Task: estimate the TPSS result for IrTe2 (No. 12) ((001) in-plane biaxial strain of -1%).
Answer: electronic density of states near the Fermi level (within about 0.2 eV) 0.217 states/eV per atom

In experiments on LiC (orthorhombic, Immm), the density is 1.31 g/cm³ (X-ray).
Task: estimate the PBEsol result for LiC (No. 225).
Answer: ρ 1.691 g/cm3